Calculated properties

According to r2SCAN, Hf₂Zn₂N in P1̄ has a volume of 15.4 Å³/atom.
According to r2SCAN+rVV10, Na₂Mg₇ in P3̄m1 has a volume of 24.5 Å³/atom.